| Formula | Space group | Theory | Result |
|---|---|---|---|
| Eu1 Ge1 Li2 O4 | I-42m, #121 | r2SCAN | density of states effective mass for electrons 0.42 m0; Nc at room temperature 6.8e+18 cm^-3; gap to the next-higher conduction band in the same spin channel 1.29 eV; energy separation to the opposite-spin conduction band minimum 0.07 eV; density of states effective mass of holes 41 m0; Nv at room temperature 6.5e+21 cm^-3 |
| Au1 Cs1 Te3 Y1 | Cmcm, #63 | r2SCAN+rVV10 | Im ε_inter at ħω = 3 eV 4.6; Im ε_inter at ħω = 5 eV 5.9 |